H/Si(111) (1 ML, on-top sites), ordered monolayer of the alkene C20H40 (Si-H* + R-CH=CH2 → Si-CH2CH2R*, R = octadecyl), areal density 3.91 nm⁻², 2-molecule supercell; optB88-vdW on rev-vdW-DF2 geometries (remark: this kind of calculation missed its lab check; such changes were mostly too negative); coating-induced vacuum level shift without band bending -0.75 eV
bare Ru(0001), ordered monolayer of the carboxylic acid C7H6O2 (R-COOH → RCOO* + ½ H2, R = phenyl), 4.54 molecules per nm², 2 per cell; optB88-vdW on rev-vdW-DF2 geometries (remark: this kind of calculation missed its lab check; such changes were mostly too negative; noisy by about 0.05 eV); work function difference (coated minus uncoated) -1.78 eV
uncoated TiN(100) substrate, ordered monolayer of the amine C8H19N (R-NH2 → RNH2*, R = octyl), areal density 3.74 nm⁻², 1-molecule supercell; optB88-vdW on rev-vdW-DF2 geometries (remark: this kind of calculation missed its lab check; such changes were mostly too negative; noisy by about 0.05 eV); work function difference (coated minus uncoated) -1.58 eV
pristine (110) facet of Mo, ordered monolayer of the carboxylic acid C9H18O2 (R-COOH → RCOO* + ½ H2, R = octyl), areal density 4.09 nm⁻², 2-molecule supercell; r2SCAN+rVV10 on rev-vdW-DF2 geometries (remark: this kind of calculation missed its lab check; such changes were mostly too negative; a carboxylate has bent over, and binds through its carbon too); work function difference (coated minus uncoated) -0.85 eV
adsorbate-free α-Al2O3(0001), ordered monolayer of the thiol C8H18S (R-SH → RS* + H*, R = octyl, H* on a surface anion), areal density 2.56 nm⁻², 1-molecule supercell; rev-vdW-DF2 (remark: this kind of calculation missed its lab check; such changes were mostly too negative); coating-induced vacuum level shift without band bending 1.08 eV
bare rutile SnO2(110), ordered monolayer of the thiol C12H26S (R-SH → RS* + H*, R = dodecyl, H* on a surface anion), 4.66 molecules per nm², 2 per cell; BEEF-vdW on rev-vdW-DF2 geometries (remark: this kind of calculation missed its lab check; sensitive to the slab's thickness; such changes were mostly too negative; the slab's gap closes, so charge may pass between its sides); coating-induced vacuum level shift without band bending -2.34 eV
bare rutile TiO2(110), ordered monolayer of the phosphonic acid C12H27O3P (R-PO(OH)2 → RPO3H* + H*, R = dodecyl, H* on a surface anion), 3.49 molecules per nm², 2 per cell; optB88-vdW on rev-vdW-DF2 geometries (remark: this kind of calculation missed its lab check; sensitive to the slab's thickness; such changes were mostly too negative; protons moved, so the layer isn't quite the equation's product); coating-induced vacuum level shift without band bending -1.46 eV
pristine (111) facet of Ag, ordered monolayer of the phosphonic acid C18H39O3P (R-PO(OH)2 → RPO3H* + ½ H2, R = octadecyl), areal density 3.47 nm⁻², 1-molecule supercell; r2SCAN+rVV10 on rev-vdW-DF2 geometries (remark: this kind of calculation missed its lab check; such changes were mostly too negative); work function difference (coated minus uncoated) -0.56 eV
4H-SiC(0001), with one OH on each top Si atom, ordered monolayer of the silanetriol C8H20O3Si (O-H* + R-Si(OH)3 → O-Si(OH)2R* + H2O, R = octyl), areal density 4.88 nm⁻², 2-molecule supercell; optB88-vdW on rev-vdW-DF2 geometries (remark: this kind of calculation missed its lab check; on the hexagonally stacked one of this polytype's two terraces; such changes were mostly too negative; the silanes aren't cross-linked); coating-induced vacuum level shift without band bending 0.30 eV
pristine m-HfO2(001), ordered monolayer of the sulfonic acid C4H10O3S (R-SO3H → RSO3* + H*, R = butyl, H* on a surface anion), areal density 3.79 nm⁻², 1-molecule supercell; rev-vdW-DF2 (remark: this kind of calculation missed its lab check; such changes were mostly too negative); coating-induced vacuum level shift without band bending -1.40 eV
pristine m-ZrO2(-111), ordered monolayer of the thiol C10H5F17S (R-SH → RS* + H*, R = 1H,1H,2H,2H-perfluorodecyl, H* on a surface anion), areal density 2.25 nm⁻², 1-molecule supercell; BEEF-vdW on rev-vdW-DF2 geometries (remark: this kind of calculation missed its lab check; such changes were mostly too negative); coating-induced vacuum level shift without band bending 0.65 eV
bare monoclinic WO3(001), ordered monolayer of the phosphonic acid C6H7O3P (R-PO(OH)2 → RPO3H* + H*, R = phenyl, H* on a surface anion), 1.84 molecules per nm², 1 per cell; optB88-vdW on rev-vdW-DF2 geometries (remark: this kind of calculation missed its lab check; such changes were mostly too negative; protons moved, so the layer isn't quite the equation's product); coating-induced vacuum level shift without band bending -1.25 eV